Computed values

Ga_Al (next to 3 Ag and 9 Al) in AgCuAl2 (P3m1, no. 156) (1 of 18 replaced) was studied in r²SCAN, where its density of electronic states g(E) within roughly 0.4 eV on either side of the Fermi level equals 0.275 states/eV per atom.

Within LDA, neutral Va_Tl in LaHg2Tl (Fm-3m, no. 225) (supercell of 32 atoms) is found to have a density of electronic states g(E) within roughly 0.4 eV on either side of the Fermi level of 0.452 states/eV per atom.

Within WC, Mo (Im-3m) is found to have a density of electronic states g(E) within roughly 0.4 eV on either side of the Fermi level of 0.650 states/eV per atom.

A neutral Pd-on-Cu antisite in HfPd5Cu2 (C2/m) (32-atom cell) was studied in PBEsol, where its density of electronic states g(E) within roughly 0.4 eV on either side of the Fermi level equals 0.380 states/eV per atom.

Within PBEsol+SOC, Ga substituting for Si in Co3Al3Si (R-3m) (1 in 4) is found to have a density of electronic states g(E) within roughly 0.4 eV on either side of the Fermi level of 0.554 states/eV per atom, a largest atomic spin magnetic moment of 0.323 μ_B and a maximum magnitude of the site-projected orbital moment of 0.009 μ_B.

Neutral Va_Ni (site 1 of 4) in Sc3Ni7P4 (C2/m, no. 12) (supercell of 28 atoms) was studied in rMS-RPBEl, where its density of electronic states g(E) within roughly 0.4 eV on either side of the Fermi level equals 0.585 states/eV per atom.

In2BiSbS4 (P2/m) was studied in PBEsol, where its density of electronic states g(E) within roughly 0.4 eV on either side of the Fermi level equals 0.164 states/eV per atom and its InBiS2–InSbS2 mixing energy (R-3m endmembers as reference) equals -0.683 meV atom⁻¹.

Within WC, ZrNb2Si2C5 (P3m1, no. 156) is found to have a density of electronic states g(E) within roughly 0.4 eV on either side of the Fermi level of 0.304 states/eV per atom.